Computed values

harmonic transition-state theory on r²SCAN+rVV10//rev-vdW-DF2 predicts that HCO* → CO* + H* on the N-terminated ε-TaN(10-11) surface (remark: the same calculation in rev-vdW-DF2 missed its lab check on barriers; the saddle has no imaginary mode on a rigid slab; the barrier may be too low, as DFT didn't follow the whole path) has a log10 of the forward rate constant in s⁻¹ (200 °C) of -2.8, a log10 of the forward rate constant in s⁻¹ (300 °C) of 0.2, a log10 of the forward rate constant in s⁻¹ (400 °C) of 2.2 and a log10 of the backward rate constant in s⁻¹ (300 °C, per site at unit coverages) of 4.1. LDA predicts that wurtzite GaN with 12.5% Sr and 12.5% Hf on the cation sublattice (single-domain, fully relaxed Ga<sub>36</sub>Sr<sub>6</sub>Hf<sub>6</sub>N<sub>48</sub> supercell, one special quasi-random structure) (remark: the same calculation in r2SCAN+rVV10 missed its lab check) has a piezoelectric constant d33 of 6.5 pm/V, a piezoelectric constant d31 of -3.1 pm/V, a piezoelectric constant d15 of -4.9 pm/V and a piezoelectric constant d33,f of a clamped film (along c) of 3.89 pm/V. PBE0-D3(BJ)/SMD//B3LYP-D4 with no outer waters predicts that the aqueous conversion of [MoO3(H3SiO4)2(H2O)]²⁻ (distorted octahedral, singlet, ligand bound by 2 O, protonated at O ×6) to [MoO2(H3SiO4)2(OH)2]²⁻ (octahedral, singlet, ligand bound by 2 O, protonated at O ×6) (balanced by liquid water; ligand, in any protonation state: silicate) (remark: not checked against measurements) has a standard Gibbs energy change at 25 °C of 11.2 kJ/mol. r²SCAN+rVV10 predicts that the removal of one surface atom as TiCl4(g) on initially bare TiN(111), ending in Ti, after replacing 3.2 N per nm² by 3 Cl each (surface area of 0.93 nm² per cell) (remark: not checked against measurements; an upper bound; r2SCAN+rVV10's magnetism here may be an artefact) has a removal energy (at the easiest site found, with any ligands taken from the surface) of 7.78 eV.